DD-r2SCANH with spin-orbit coupling predicts that Na3Bi2O2F5 [No. 139] has an excess of the least direct gap over the band gap by DD-r2SCANH of 0.21 eV.
DD-r2SCANH with spin-orbit coupling predicts that Sr2CaF6 [No. 164] has an excess of the least direct gap over the band gap by DD-r2SCANH of 0.15 eV.